Simulation summary

| Crystal | Case | Theory | Result |
|---|---|---|---|
| initially bare β-Si3N4(10-10), then modified (added HF: 0.8 per nm²) | recoil ejection of H from the surface, T = 0 K, cell area A = 1.32 nm², E_recoil = 4.832 eV, outward and ⊥ surface, H bound to 1 surface N, height −1.33 Å relative to the topmost atom, single trajectory | r2SCAN molecular dynamics | upward displacement of the H atom at 1.9 fs 0.53 Å; upward displacement of the H atom at 4.7 fs 1.01 Å; upward displacement of the H atom at 12.92 fs 1.53 Å; upward displacement of the H atom at 22.79 fs 2.03 Å |
| H-terminated Si(111) (one H per surface Si) after addition of 0.9 HCl per nm² | recoil ejection of H from the surface, outermost H atom with 1 H-Si bond to the surface, 3.593 eV recoil along the outward surface normal, 1.15 nm² cell, 0 K, single trajectory | r2SCAN molecular dynamics | upward displacement of the H atom at 2.18 fs 0.53 Å; upward displacement of the H atom at 5.1 fs 1.05 Å; upward displacement of the H atom at 9.62 fs 1.57 Å; upward displacement of the H atom at 15.06 fs 2.01 Å |